Relaxed structures from a DFT study of an In vacancy near the interface of pseudomorphic In0.5Ga0.5As on InP(001)

They can include metastable forms and reference structures, such as a clean host or a free molecule. Learned potentials proposed many of the starting structures, and made any amorphous part.

A periodic cell (As56Ga24In71P40, charge -2, net moment 1 μB), relaxed in r2SCAN:
191
Lattice="11.8138 0 0 0 11.8138 0 0 0 35.5036" pbc="T T T"
As 4.391 1.579 0.76
As 10.297 1.58 0.759
As 1.549 4.349 0.761
As 7.455 4.349 0.76
As 4.39 7.486 0.758
As 10.298 7.485 0.762
As 1.548 10.256 0.76
As 7.455 10.257 0.76
In 0.015 0.01 2.214
In 5.923 0.009 2.217
Ga 2.97 2.962 2.245
Ga 8.877 2.963 2.245
In 0.016 5.915 2.219
In 5.921 5.917 2.214
Ga 2.969 8.868 2.244
Ga 8.876 8.87 2.245
As 1.62 1.468 3.689
As 7.529 1.47 3.691
As 10.231 4.447 3.693
As 4.322 4.452 3.689
As 1.62 7.377 3.692
As 7.526 7.375 3.689
As 4.323 10.355 3.689
As 10.229 10.359 3.689
Ga 2.969 0.001 5.18
Ga 8.881 0.007 5.184
In 0.019 2.953 5.169
In 5.928 2.963 5.161
Ga 2.968 5.909 5.185
Ga 8.879 5.914 5.181
In 0.018 8.87 5.165
In 5.923 8.862 5.164
As 4.337 1.477 6.62
As 10.25 1.466 6.641
As 1.601 4.439 6.633
As 7.521 4.437 6.63
As 4.336 7.382 6.632
As 10.244 7.387 6.629
As 1.605 10.347 6.637
As 7.516 10.343 6.63
In 5.923 0.004 8.119
Ga 2.971 2.95 8.099
Ga 8.896 2.963 8.109
In 0.011 5.914 8.14
In 5.929 5.906 8.13
Ga 2.958 8.851 8.11
Ga 8.883 8.866 8.109
In 0.02 11.807 8.159
As 1.605 1.511 9.58
As 7.532 1.484 9.556
As 4.323 4.418 9.553
As 10.246 4.414 9.585
As 1.623 7.379 9.582
As 7.527 7.402 9.573
As 4.325 10.328 9.556
As 10.25 10.294 9.606
Ga 8.904 0.02 11.042
In 5.92 2.952 11.034
Ga 2.955 11.812 11.025
In 0.109 3.055 11.138
Ga 2.919 5.825 11.084
Ga 8.893 5.913 11.06
In 0.011 8.776 11.135
In 5.913 8.858 11.06
As 4.316 1.476 12.474
As 10.243 1.522 12.479
As 7.492 4.449 12.48
As 4.298 7.383 12.475
As 1.604 10.348 12.499
As 7.523 10.358 12.483
As 10.272 7.257 12.617
As 1.452 4.673 12.668
Ga 2.901 3.054 13.833
Ga 8.886 8.843 13.941
In 0 0.028 13.96
In 5.917 0.024 13.979
Ga 8.942 3.067 13.976
In 5.9 5.934 13.96
Ga 2.885 8.793 13.997
As 10.387 4.713 15.105
As 1.394 7.208 15.135
As 1.6 1.572 15.367
As 7.534 1.552 15.376
As 4.292 4.426 15.385
As 7.492 7.439 15.416
As 4.286 10.332 15.381
As 10.233 10.317 15.41
In 11.757 3.134 16.715
Ga 8.933 5.87 16.716
Ga 2.874 6.016 16.697
Ga 2.937 0.045 16.795
Ga 8.88 0.043 16.803
In 0.102 8.779 16.766
In 5.912 2.993 16.864
In 5.891 8.904 16.888
As 10.307 1.477 18.228
As 1.543 4.576 18.249
As 4.365 1.413 18.289
As 7.47 4.572 18.271
As 4.337 7.306 18.271
As 10.277 7.319 18.254
As 1.526 10.447 18.258
As 7.46 10.478 18.297
In 0.001 0.054 19.831
In 2.938 3.003 19.809
In 8.867 2.987 19.816
In -0.001 5.943 19.85
In 2.953 8.899 19.82
In 8.884 8.882 19.815
In 5.909 0.037 19.887
In 5.908 5.944 19.855
P 1.472 1.531 21.335
P 7.386 1.537 21.348
P 4.438 4.444 21.336
P 10.35 4.442 21.342
P 1.469 7.439 21.341
P 7.382 7.439 21.338
P 10.353 10.364 21.327
P 4.438 10.345 21.351
In 2.954 0.036 22.79
In 8.868 0.031 22.791
In 0.003 2.985 22.828
In 5.908 2.992 22.83
In 2.956 5.942 22.787
In 8.865 5.938 22.787
In 0.004 8.902 22.822
In 5.915 8.889 22.833
P 4.43 1.501 24.304
P 10.339 1.499 24.307
P 1.489 4.468 24.303
P 7.395 4.47 24.306
P 4.431 7.405 24.306
P 10.338 7.411 24.299
P 1.488 10.376 24.306
P 7.398 10.375 24.306
In 0.006 0.029 25.779
In 5.913 0.029 25.776
In 2.959 2.984 25.776
In 8.866 2.982 25.776
In 0.006 5.938 25.771
In 5.913 5.936 25.779
In 2.959 8.889 25.776
In 8.868 8.888 25.777
P 1.484 1.503 27.268
P 7.391 1.502 27.267
P 4.44 4.456 27.268
P 10.348 4.458 27.264
P 1.483 7.409 27.266
P 7.391 7.41 27.267
P 4.441 10.363 27.266
P 10.347 10.363 27.268
In 2.962 0.024 28.744
In 8.868 0.024 28.745
In 0.008 2.979 28.742
In 5.915 2.977 28.744
In 2.961 5.931 28.744
In 8.869 5.931 28.744
In 0.009 8.884 28.744
In 5.915 8.885 28.743
P 4.436 1.505 30.229
P 10.343 1.506 30.228
P 1.493 4.444 30.229
P 7.4 4.444 30.228
P 4.436 7.413 30.228
P 10.342 7.412 30.229
P 1.493 10.35 30.229
P 7.4 10.35 30.229
In 0.01 0.02 31.691
In 5.917 0.019 31.691
In 2.964 2.973 31.73
In 8.871 2.973 31.731
In 0.01 5.926 31.691
In 5.917 5.926 31.691
In 2.964 8.88 31.731
In 8.871 8.88 31.731
P 1.484 1.47 33.192
P 7.391 1.47 33.192
P 4.449 4.469 33.192
P 10.356 4.47 33.193
P 1.483 7.377 33.192
P 7.391 7.377 33.192
P 4.449 10.377 33.192
P 10.357 10.376 33.193
In 2.966 0.014 34.708
In 8.873 0.015 34.708
In 0.013 2.969 34.657
In 5.92 2.968 34.657
In 2.966 5.921 34.708
In 8.873 5.922 34.709
In 0.012 8.874 34.657
In 5.92 8.875 34.656

A periodic cell (As56Ga24In71P40, charge -1), relaxed in r2SCAN:
191
Lattice="11.8138 0 0 0 11.8138 0 0 0 35.5036" pbc="T T T"
As 4.385 1.545 0.776
As 10.287 1.55 0.771
As 1.54 4.316 0.775
As 7.446 4.316 0.772
As 10.289 7.449 0.781
As 4.381 7.457 0.77
As 1.541 10.223 0.772
As 7.446 10.225 0.775
In 5.904 5.877 2.218
In 11.812 5.867 2.233
In 5.908 11.781 2.231
In 11.812 11.783 2.217
Ga 2.956 2.92 2.255
Ga 8.861 2.922 2.254
Ga 2.956 8.829 2.255
Ga 8.86 8.829 2.256
As 1.605 1.417 3.705
As 7.518 1.423 3.715
As 4.307 4.411 3.706
As 10.212 4.394 3.721
As 1.605 7.332 3.707
As 7.507 7.328 3.708
As 4.309 10.311 3.717
As 10.215 10.317 3.705
In 5.909 2.915 5.169
In 11.805 2.878 5.183
Ga 2.945 5.857 5.194
Ga 8.855 5.862 5.197
In 5.901 8.805 5.184
In 11.812 8.819 5.169
Ga 2.946 11.764 5.2
Ga 8.866 11.764 5.203
As 4.311 1.436 6.639
As 1.561 4.386 6.642
As 10.226 7.338 6.646
As 10.251 1.375 6.689
As 7.502 4.379 6.66
As 4.307 7.321 6.664
As 1.582 10.28 6.667
As 7.507 10.277 6.656
Ga 2.918 2.896 8.095
Ga 8.888 2.894 8.111
In 11.789 5.853 8.148
Ga 2.928 8.787 8.136
Ga 8.873 8.8 8.135
In 5.897 11.757 8.11
In 5.898 5.843 8.154
In 11.81 11.688 8.228
As 7.529 1.405 9.543
As 1.587 1.439 9.606
As 4.243 4.377 9.568
As 10.213 4.366 9.612
As 1.564 7.309 9.64
As 7.505 7.345 9.598
As 4.302 10.263 9.561
As 10.244 10.143 9.722
In 5.845 2.845 10.94
Ga 2.924 11.706 11.033
Ga 8.885 11.765 11.049
In 0.053 2.962 11.125
Ga 2.928 5.85 11.122
Ga 8.785 5.807 11.068
In 5.912 8.835 11.065
In -0.001 8.611 11.322
As 4.415 1.289 12.43
As 7.304 4.402 12.412
As 10.212 1.471 12.485
As 4.301 7.38 12.501
As 7.539 10.296 12.508
As 1.538 10.324 12.582
As 1.637 4.385 12.652
As 10.08 6.971 12.877
Ga 3.094 2.794 13.827
Ga 8.804 3.049 13.791
In 5.857 5.922 14.014
Ga 2.938 8.831 13.987
Ga 8.836 8.842 14.025
In 6.019 11.803 14.041
In 0.009 0.105 14.068
As 10.03 5.103 14.731
In 0.739 4.611 15.296
As 7.608 1.594 15.413
As 1.517 1.792 15.407
As 4.284 4.409 15.419
As 1.626 7.298 15.416
As 10.228 10.339 15.435
As 4.223 10.436 15.412
As 7.32 7.571 15.45
Ga 8.797 6.12 16.746
Ga 2.864 0.194 16.814
Ga 9.034 0.169 16.919
In 5.949 3.027 16.871
In 0.077 8.861 16.85
Ga 3.081 6.074 16.98
In 5.839 9.097 16.969
As 10.569 1.724 18.012
As 1.464 4.573 18.063
As 7.547 4.585 18.247
As 4.393 1.449 18.285
As 10.268 7.372 18.277
As 1.538 10.518 18.283
As 7.507 10.59 18.306
As 4.482 7.425 18.418
In 9.011 2.93 19.723
In 2.885 3.041 19.715
In 11.738 0.175 19.758
In 0.031 5.923 19.791
In 8.873 8.954 19.843
In 5.929 0.088 19.921
In 6.019 5.945 19.905
In 2.943 8.964 19.873
P 1.473 1.566 21.293
P 7.43 1.609 21.312
P 4.422 4.463 21.267
P 10.37 4.462 21.308
P 1.453 7.453 21.311
P 10.373 10.429 21.307
P 7.431 7.476 21.372
P 4.456 10.395 21.369
In 2.95 0.092 22.781
In 8.871 0.073 22.778
In 0.022 3.016 22.806
In 5.908 3.026 22.789
In 2.966 5.966 22.756
In 8.914 5.95 22.792
In 0.003 8.936 22.8
In 5.923 8.915 22.846
P 4.447 1.535 24.287
P 10.354 1.529 24.29
P 1.508 4.492 24.285
P 7.399 4.492 24.28
P 4.432 7.419 24.291
P 10.362 7.439 24.298
P 1.495 10.403 24.284
P 7.413 10.405 24.298
In 0.008 0.045 25.767
In 5.916 0.05 25.767
In 2.969 3.004 25.768
In 8.866 2.998 25.759
In 5.919 5.949 25.767
In 0.024 5.954 25.766
In 2.959 8.908 25.762
In 8.874 8.905 25.771
P 1.492 1.514 27.256
P 7.398 1.514 27.26
P 4.45 4.468 27.264
P 10.353 4.469 27.25
P 1.495 7.422 27.263
P 7.396 7.42 27.258
P 4.445 10.374 27.255
P 10.356 10.374 27.263
In 2.961 0.027 28.737
In 8.869 0.027 28.74
In 0.006 2.98 28.732
In 5.917 2.98 28.741
In 2.965 5.935 28.743
In 8.87 5.933 28.736
In 0.009 8.887 28.741
In 5.913 8.888 28.736
P 4.437 1.501 30.227
P 10.346 1.503 30.228
P 1.494 4.44 30.225
P 7.404 4.441 30.229
P 4.44 7.411 30.231
P 10.344 7.409 30.227
P 1.496 10.348 30.229
P 7.401 10.347 30.227
In 0.005 0.007 31.692
In 5.912 0.007 31.69
In 2.958 2.961 31.728
In 8.867 2.961 31.73
In 0.005 5.914 31.689
In 5.914 5.914 31.692
In 2.959 8.868 31.732
In 8.866 8.868 31.729
P 1.481 1.453 33.2
P 7.387 1.453 33.197
P 4.445 4.451 33.199
P 10.354 4.453 33.2
P 1.479 7.359 33.199
P 7.389 7.361 33.2
P 4.447 10.36 33.2
P 10.353 10.357 33.201
In 0.003 2.943 34.661
In 5.909 2.941 34.66
In 2.954 5.895 34.712
In 8.863 5.895 34.713
In 0.001 8.845 34.664
In 5.91 8.851 34.66
In 2.957 11.803 34.712
In 8.861 11.802 34.711

A periodic cell (As56Ga24In71P40, charge -1), relaxed in r2SCAN:
191
Lattice="11.8138 0 0 0 11.8138 0 0 0 35.5036" pbc="T T T"
As 4.374 1.569 0.768
As 10.282 1.569 0.766
As 1.534 4.337 0.767
As 7.442 4.336 0.767
As 4.375 7.476 0.767
As 10.282 7.474 0.767
As 1.534 10.244 0.767
As 7.44 10.242 0.768
In 0.002 0 2.211
Ga 2.954 2.953 2.246
Ga 8.863 2.951 2.246
In 0.002 5.905 2.213
In 5.91 5.907 2.21
Ga 2.956 8.861 2.245
Ga 8.862 8.857 2.244
In 5.907 11.812 2.211
As 1.603 1.46 3.697
As 7.512 1.456 3.693
As 4.309 4.446 3.693
As 10.218 4.441 3.698
As 1.607 7.366 3.694
As 7.513 7.364 3.698
As 10.215 10.349 3.691
As 4.308 10.351 3.698
Ga 2.956 0 5.18
In 0.004 2.949 5.166
In 5.911 2.952 5.15
Ga 2.961 5.907 5.177
Ga 8.867 5.901 5.18
In 0.005 8.859 5.152
In 5.912 8.858 5.159
Ga 8.864 11.806 5.175
As 4.326 1.476 6.631
As 10.226 1.459 6.635
As 1.602 4.432 6.634
As 7.502 4.421 6.632
As 4.326 7.378 6.637
As 10.234 7.378 6.631
As 1.591 10.337 6.632
As 7.503 10.334 6.637
In 5.914 0 8.118
Ga 8.859 2.933 8.098
Ga 2.968 2.957 8.1
In 0.014 5.908 8.118
In 5.921 5.901 8.118
Ga 2.96 8.864 8.095
Ga 8.871 8.852 8.1
In 0 11.801 8.128
As 10.234 4.398 9.547
As 1.603 1.488 9.56
As 7.497 1.479 9.59
As 4.337 4.414 9.584
As 1.606 7.404 9.574
As 7.517 7.384 9.573
As 4.318 10.329 9.569
As 10.224 10.307 9.588
Ga 2.962 0.012 11.027
Ga 2.982 5.925 11.023
Ga 8.886 5.878 11.011
Ga 8.852 11.79 11.045
In 0.008 2.945 11.053
In 5.912 2.944 11.109
In 0.01 8.848 11.094
In 5.923 8.865 11.051
As 4.295 1.449 12.55
As 10.233 1.444 12.489
As 7.543 4.448 12.526
As 1.608 4.464 12.477
As 10.24 7.3 12.511
As 4.34 7.376 12.513
As 7.494 10.332 12.532
As 1.608 10.38 12.514
Ga 8.891 8.813 13.947
Ga 8.866 2.9 13.965
Ga 2.952 3.012 13.956
In 0.068 5.904 14.033
In 5.943 5.919 14.015
Ga 2.982 8.892 13.953
In 11.777 11.782 14.023
In 5.928 0.009 14.057
As 4.351 4.402 15.443
As 1.631 7.456 15.446
As 10.173 10.283 15.414
As 7.577 1.467 15.46
As 1.5 1.611 15.46
As 10.348 4.295 15.482
As 7.554 7.368 15.48
As 4.278 10.34 15.482
Ga 2.969 5.911 16.831
Ga 2.865 0.037 16.922
In 5.977 2.926 16.919
Ga 8.912 5.82 16.934
In 11.802 8.914 16.912
Ga 9.287 0.279 17.018
As 11.673 2.756 16.99
In 5.952 8.894 16.976
As 1.445 4.432 18.151
As 4.373 1.384 18.331
As 10.279 7.304 18.341
As 7.552 10.535 18.254
As 7.629 4.324 18.427
As 4.351 7.284 18.354
As 1.306 10.64 18.407
In 11.333 0.455 19.811
In 2.885 2.933 19.841
In 2.856 8.956 19.842
In 9.245 2.607 19.903
In 5.972 5.832 19.897
In 11.797 5.848 19.882
In 8.816 8.904 19.864
In 5.948 11.779 19.899
P 1.403 1.492 21.34
P 4.403 4.401 21.325
P 1.452 7.394 21.32
P 10.323 10.375 21.324
P 7.389 1.492 21.36
P 10.348 4.416 21.406
P 7.365 7.4 21.359
P 4.414 10.328 21.352
In 2.92 0.023 22.788
In 5.896 2.953 22.823
In 2.951 5.923 22.797
In 8.855 5.922 22.825
In 5.877 8.855 22.842
In 11.794 8.892 22.796
In 8.821 11.788 22.837
In 0.033 2.984 22.882
P 4.41 1.476 24.305
P 10.323 1.475 24.308
P 7.371 4.44 24.308
P 1.5 4.469 24.342
P 4.41 7.378 24.322
P 10.33 7.41 24.308
P 1.468 10.347 24.298
P 7.354 10.327 24.336
In 5.884 0.008 25.791
In 11.8 0.005 25.779
In 2.959 2.961 25.797
In 8.852 2.954 25.78
In 5.899 5.907 25.792
In 11.805 5.934 25.788
In 2.935 8.871 25.785
In 8.851 8.864 25.799
P 1.468 1.479 27.27
P 7.372 1.481 27.273
P 4.431 4.436 27.288
P 10.329 4.44 27.266
P 1.468 7.396 27.284
P 7.374 7.383 27.281
P 4.415 10.341 27.279
P 10.331 10.346 27.279
In 11.806 2.961 28.741
In 2.941 0.006 28.755
In 8.852 0.008 28.752
In 5.906 2.956 28.757
In 2.946 5.914 28.756
In 8.855 5.908 28.754
In 5.897 8.865 28.751
In 11.804 8.871 28.757
P 4.419 1.487 30.238
P 10.327 1.492 30.235
P 1.475 4.425 30.235
P 7.387 4.424 30.243
P 4.42 7.396 30.241
P 10.326 7.394 30.239
P 1.475 10.335 30.243
P 7.383 10.333 30.236
In 5.902 0.003 31.696
In 11.807 0.007 31.697
In 2.948 2.957 31.734
In 8.858 2.956 31.739
In 5.903 5.91 31.697
In 11.81 5.91 31.695
In 2.949 8.865 31.738
In 8.855 8.864 31.735
P 1.468 1.457 33.201
P 7.375 1.454 33.202
P 4.434 4.455 33.201
P 10.342 4.455 33.202
P 1.468 7.362 33.202
P 7.375 7.362 33.202
P 4.434 10.362 33.202
P 10.34 10.362 33.201
In 2.951 0.003 34.71
In 8.858 0 34.711
In -0.001 2.956 34.659
In 5.905 2.955 34.659
In 2.952 5.909 34.71
In 8.859 5.908 34.71
In 5.905 8.862 34.658
In 11.812 8.862 34.658

A periodic cell (As56Ga24In71P40, charge -1), relaxed in r2SCAN:
191
Lattice="11.8138 0 0 0 11.8138 0 0 0 35.5036" pbc="T T T"
As 4.371 1.572 0.767
As 10.279 1.57 0.767
As 1.531 4.339 0.766
As 7.439 4.339 0.768
As 4.373 7.479 0.768
As 10.279 7.477 0.767
As 1.53 10.248 0.767
As 7.437 10.245 0.767
In 5.902 0 2.21
In 11.81 0.002 2.213
Ga 2.949 2.956 2.246
Ga 8.858 2.954 2.246
In 5.905 5.909 2.211
In 11.811 5.907 2.212
Ga 2.951 8.865 2.244
Ga 8.857 8.861 2.245
As 1.594 1.467 3.698
As 7.503 1.462 3.693
As 10.209 4.447 3.697
As 4.3 4.452 3.693
As 1.597 7.372 3.691
As 7.504 7.37 3.698
As 4.299 10.357 3.698
As 10.206 10.355 3.694
Ga 2.945 0.006 5.18
Ga 8.851 0 5.177
In 5.901 2.955 5.15
In 11.809 2.958 5.166
Ga 2.948 5.915 5.175
Ga 8.856 5.907 5.18
In 5.9 8.863 5.158
In 11.808 8.862 5.152
As 4.31 1.486 6.632
As 10.21 1.475 6.634
As 1.586 4.448 6.635
As 7.486 4.431 6.631
As 4.309 7.387 6.637
As 10.222 7.384 6.632
As 1.578 10.342 6.631
As 7.486 10.342 6.637
In 5.891 0.006 8.118
Ga 2.953 2.974 8.098
Ga 8.844 2.951 8.1
In 5.899 5.906 8.118
In 11.812 5.92 8.128
Ga 2.941 8.869 8.1
Ga 8.852 8.856 8.095
In 11.798 11.812 8.118
As 1.578 1.509 9.547
As 7.475 1.493 9.584
As 4.315 4.428 9.59
As 10.209 4.419 9.56
As 1.588 7.413 9.588
As 7.494 7.392 9.569
As 4.295 10.337 9.573
As 10.206 10.317 9.574
Ga 2.926 0.029 11.011
Ga 2.96 5.931 11.046
Ga 8.849 5.895 11.028
Ga 8.83 11.796 11.022
In 5.9 2.963 11.109
In 11.804 2.962 11.052
In 5.889 8.855 11.051
In 11.802 8.872 11.094
As 10.203 1.444 12.476
As 4.269 1.46 12.527
As 1.579 4.463 12.489
As 10.204 7.341 12.514
As 4.318 7.388 12.533
As 7.472 10.345 12.513
As 1.572 10.421 12.51
As 7.516 4.458 12.55
Ga 2.921 8.909 13.947
In 11.744 0.003 14.031
Ga 8.859 2.896 13.955
Ga 2.945 3.009 13.966
In 0.035 5.939 14.024
Ga 8.829 8.829 13.953
In 5.869 11.803 14.015
In 5.882 5.897 14.059
As 7.46 1.506 15.442
As 1.639 7.439 15.413
As 10.181 10.265 15.445
As 1.462 1.611 15.481
As 10.311 4.295 15.46
As 4.232 4.442 15.463
As 7.534 7.381 15.482
As 4.258 10.354 15.48
Ga 8.843 11.81 16.83
Ga 2.9 0.087 16.934
In 5.835 2.982 16.919
Ga 8.947 5.87 16.922
In 0.01 8.808 16.912
As 0.135 3.146 16.99
Ga 2.525 5.635 17.025
In 5.862 8.83 16.975
As 10.366 1.474 18.152
As 7.439 4.524 18.33
As 4.264 7.19 18.256
As 1.534 10.416 18.341
As 4.184 1.582 18.427
As 10.507 7.081 18.407
As 7.463 10.438 18.354
In 8.929 2.977 19.841
In 0.484 5.453 19.806
In 8.958 8.766 19.842
In 0.017 0.06 19.882
In 5.842 0.077 19.896
In 2.57 3.3 19.903
In 5.866 5.944 19.899
In 2.998 8.819 19.865
P 7.411 1.507 21.325
P 10.412 4.418 21.339
P 1.491 7.346 21.323
P 10.362 10.328 21.32
P 1.466 1.493 21.407
P 4.425 4.416 21.36
P 7.4 7.395 21.352
P 4.449 10.323 21.36
In 5.917 2.956 22.823
In 2.992 5.935 22.836
In 8.895 5.885 22.788
In 0.02 8.83 22.795
In 5.936 8.867 22.842
In 2.958 11.8 22.826
In 8.863 11.799 22.797
In 11.78 2.925 22.881
P 10.313 1.44 24.342
P 4.442 1.469 24.308
P 1.491 4.434 24.308
P 7.404 4.432 24.305
P 4.46 7.395 24.336
P 10.346 7.375 24.298
P 1.483 10.312 24.308
P 7.404 10.344 24.322
In 5.914 0.002 25.792
In 8.854 2.947 25.797
In 2.962 2.955 25.779
In 0.014 5.903 25.779
In 5.93 5.901 25.791
In 2.963 8.858 25.799
In 8.879 8.851 25.785
In 0.009 11.789 25.788
P 1.484 1.468 27.265
P 7.383 1.472 27.288
P 4.442 4.428 27.273
P 10.345 4.429 27.27
P 1.482 7.376 27.28
P 7.398 7.381 27.279
P 4.44 10.339 27.281
P 10.346 10.326 27.284
In 0.008 2.948 28.741
In 2.958 0.001 28.754
In 5.908 2.952 28.757
In 2.962 5.9 28.752
In 8.872 5.902 28.755
In 0.009 8.852 28.757
In 5.916 8.857 28.75
In 8.867 11.808 28.755
P 4.426 1.484 30.243
P 10.339 1.484 30.235
P 1.486 4.417 30.235
P 7.394 4.421 30.238
P 4.431 7.389 30.236
P 10.338 7.387 30.243
P 1.488 10.328 30.239
P 7.394 10.326 30.241
In 2.955 2.953 31.739
In 8.865 2.951 31.734
In 0.006 5.901 31.697
In 5.911 5.905 31.696
In 2.959 8.858 31.735
In 8.865 8.857 31.738
In 0.004 11.812 31.695
In 5.91 11.812 31.697
P 1.471 1.453 33.202
P 7.38 1.454 33.201
P 4.438 4.454 33.202
P 10.345 4.452 33.202
P 1.474 7.36 33.201
P 7.379 7.359 33.202
P 4.438 10.36 33.202
P 10.345 10.36 33.202
In 2.953 0 34.71
In 8.861 -0.001 34.71
In 0 2.952 34.659
In 5.908 2.953 34.659
In 2.955 5.908 34.711
In 8.862 5.905 34.709
In 0.001 8.859 34.658
In 5.907 8.86 34.658

A periodic cell (As56Ga24In71P40, charge -1), relaxed in r2SCAN:
191
Lattice="11.8138 0 0 0 11.8138 0 0 0 35.5036" pbc="T T T"
As 4.374 1.57 0.768
As 10.281 1.57 0.768
As 1.532 4.337 0.768
As 7.439 4.338 0.768
As 4.374 7.477 0.768
As 10.281 7.476 0.768
As 1.532 10.245 0.768
As 7.439 10.245 0.768
In 0 0.001 2.214
In 5.907 0 2.213
Ga 2.953 2.954 2.248
Ga 8.86 2.954 2.248
In -0.001 5.906 2.214
In 5.907 5.907 2.213
Ga 2.953 8.861 2.247
Ga 8.86 8.861 2.247
As 1.601 1.462 3.699
As 7.509 1.46 3.696
As 4.304 4.447 3.696
As 10.212 4.446 3.699
As 1.602 7.367 3.696
As 7.509 7.367 3.697
As 4.304 10.354 3.697
As 10.211 10.354 3.696
Ga 2.953 0 5.183
Ga 8.861 0.001 5.183
In 0 2.954 5.163
In 5.907 2.954 5.157
Ga 2.952 5.906 5.183
Ga 8.86 5.907 5.183
In 0 8.861 5.156
In 5.906 8.861 5.158
As 4.318 1.478 6.635
As 10.225 1.474 6.64
As 1.587 4.433 6.64
As 7.495 4.43 6.635
As 4.318 7.382 6.636
As 10.226 7.384 6.635
As 1.587 10.337 6.635
As 7.495 10.339 6.636
In 5.908 0.004 8.123
Ga 2.953 2.953 8.107
Ga 8.86 2.955 8.107
In 0 5.912 8.129
In 5.905 5.903 8.123
Ga 2.951 8.859 8.103
Ga 8.862 8.862 8.103
In 0 11.809 8.129
As 1.594 1.486 9.577
As 7.503 1.485 9.58
As 4.309 4.422 9.58
As 10.219 4.422 9.577
As 1.594 7.4 9.584
As 7.502 7.393 9.571
As 4.31 10.328 9.571
As 10.218 10.321 9.584
Ga 8.861 5.91 11.046
Ga 2.952 11.811 11.046
Ga 8.869 0.005 11.051
In -0.001 2.954 11.075
In 5.906 2.954 11.075
Ga 2.943 5.903 11.051
In -0.001 8.861 11.092
In 5.906 8.861 11.058
As 4.312 1.453 12.516
As 10.223 1.462 12.522
As 1.589 4.446 12.522
As 7.5 4.454 12.516
As 10.232 7.345 12.534
As 4.316 7.374 12.508
As 7.497 10.348 12.508
As 1.58 10.376 12.534
In 5.911 0.004 14.021
Ga 2.911 2.916 13.997
Ga 8.901 2.992 13.997
In 5.901 5.904 14.021
Ga 2.933 8.854 13.966
Ga 8.879 8.867 13.966
In 0.04 0.083 14.086
In 11.772 5.824 14.086
As 7.523 1.501 15.427
As 4.29 4.407 15.427
As 1.602 7.381 15.433
As 7.525 7.4 15.436
As 4.288 10.321 15.436
As 10.211 10.34 15.433
As 1.5 1.662 15.576
As 10.313 4.245 15.576
Ga 2.905 0.065 16.864
Ga 8.955 0.102 16.94
In 5.906 2.954 16.905
Ga 2.858 5.806 16.94
Ga 8.908 5.843 16.864
In -0.001 8.861 16.898
In 5.906 8.861 16.943
As 10.533 1.652 18.011
As 1.28 4.256 18.012
As 4.358 1.398 18.343
As 7.454 4.51 18.343
As 4.343 7.266 18.311
As 10.296 7.266 18.329
As 1.517 10.455 18.329
As 7.47 10.456 18.31
In 11.714 0.127 19.816
In 8.975 2.853 19.771
In 2.838 3.055 19.772
In 0.099 5.781 19.817
In 5.913 0.004 19.931
In 5.9 5.904 19.931
In 2.941 8.86 19.876
In 8.872 8.862 19.876
P 1.461 1.51 21.327
P 7.41 1.511 21.342
P 4.403 4.397 21.343
P 10.351 4.397 21.327
P 1.455 7.37 21.335
P 10.358 10.352 21.335
P 7.381 7.407 21.371
P 4.432 10.315 21.371
In 2.933 0.019 22.798
In 8.862 0 22.813
In 0 2.954 22.837
In 5.907 2.954 22.823
In 2.951 5.908 22.813
In 8.88 5.889 22.798
In 0 8.861 22.819
In 5.907 8.861 22.868
P 4.426 1.472 24.304
P 10.334 1.471 24.318
P 1.479 4.437 24.318
P 7.388 4.436 24.304
P 4.422 7.374 24.323
P 10.334 7.381 24.303
P 1.479 10.341 24.303
P 7.391 10.348 24.323
In 5.902 0.005 25.789
In 2.956 2.955 25.785
In 8.857 2.953 25.785
In 0 5.912 25.785
In 5.911 5.903 25.789
In 2.949 8.865 25.789
In 8.864 8.857 25.789
In 0 11.81 25.785
P 1.477 1.475 27.271
P 7.38 1.478 27.276
P 4.433 4.43 27.276
P 10.336 4.433 27.271
P 1.474 7.386 27.277
P 7.383 7.382 27.276
P 4.429 10.34 27.276
P 10.339 10.336 27.277
In 0 2.954 28.745
In 2.952 0.002 28.754
In 8.859 0 28.752
In 5.906 2.954 28.754
In 2.953 5.908 28.752
In 8.861 5.906 28.754
In 0 8.861 28.755
In 5.906 8.861 28.75
P 4.424 1.485 30.239
P 10.332 1.486 30.235
P 1.481 4.422 30.234
P 7.389 4.423 30.239
P 4.424 7.392 30.236
P 10.331 7.392 30.239
P 1.482 10.33 30.239
P 7.388 10.329 30.236
In 5.907 0 31.697
In 11.812 0.002 31.696
In 2.952 2.955 31.736
In 8.861 2.953 31.736
In 0 5.906 31.696
In 5.906 5.908 31.697
In 2.953 8.861 31.737
In 8.859 8.861 31.737
P 1.47 1.454 33.201
P 7.377 1.454 33.201
P 4.435 4.454 33.201
P 10.343 4.454 33.201
P 1.47 7.36 33.201
P 7.377 7.361 33.201
P 4.436 10.361 33.201
P 10.342 10.361 33.201
In 2.953 0.001 34.711
In 8.86 0.001 34.712
In 0 2.954 34.66
In 5.906 2.954 34.659
In 2.953 5.907 34.712
In 8.86 5.907 34.711
In -0.001 8.861 34.659
In 5.906 8.861 34.66
